Simulation summary

With DFT-r2SCAN, we obtain for Ti solute at the fcc Ir Σ5 (001) twist grain boundary (substituting on the most open Ir site, one solute atom per 0.74 nm²) (remark: this method missed its lab check) a segregation energy from a substitutional site in bulk Ir (negative if bound) of 0.02 eV.